Simulation summary

According to r2SCAN+rVV10, the neutral magnesium vacancy in Cd1 Mg1 Te2 (P-4m2, No. 115) (Mg-rich regime) has a defect formation energy of 4.20 eV.
According to r2SCAN+rVV10, the neutral magnesium vacancy in Cd3 Mg1 Te4 (I-42m, No. 121) (Mg-rich regime) has a defect formation energy of 3.99 eV.
According to r2SCAN, a neutral Fe vacancy in orthorhombic Fe3B (Pnma) (site 8d at 0.18 0.06 0.65, Fe-rich) has a defect formation energy of 1.92 eV.
According to r2SCAN, the neutral selenium vacancy in enargite-type Cu<sub>3</sub>PSe<sub>4</sub> (Wyckoff position 2a at (0, 0.15, 0.62), Se-rich limit) has a defect formation energy of 1.46 eV.